{"formula": "TiTaN2", "sg": "I41/amd", "case": "migration of the H interstitial", "xc": "r2SCAN", "remark": "not checked against measurements; the real crystal is probably full of vacancies, unlike this ideal one; by separate channels that join only at a higher energy", "classical (001) in-plane migration barrier (no ZPE) [eV]": 0.79, "ZPE-corrected diffusion barrier in the (001) plane [eV]": 0.68}
{"formula": "Pd2Si", "sg": "P-62m", "case": "He migration by the interstitial mechanism", "xc": "r2SCAN", "remark": "not checked against measurements", "classical (001) in-plane migration barrier (no ZPE) [eV]": 1.74, "ZPE-corrected diffusion barrier in the (001) plane [eV]": 1.75}
{"formula": "Zr", "sg": "P63/mmc", "case": "migration of the B interstitial", "xc": "r2SCAN", "remark": "this method missed its lab check on diffusivities", "classical (001) in-plane migration barrier (no ZPE) [eV]": 1.55, "ZPE-corrected diffusion barrier in the (001) plane [eV]": 1.51}
{"formula": "Ni2Al3", "sg": "P-3m1", "case": "Ar migration by the interstitial mechanism", "xc": "PBEsol on rescaled r²SCAN geometries", "remark": "not checked against measurements; reaching this path from the most stable site may cost more", "classical (001) in-plane migration barrier (no ZPE) [eV]": 0.97, "diffusion barrier in the (001) plane with r2SCAN zero-point correction [eV]": 0.96}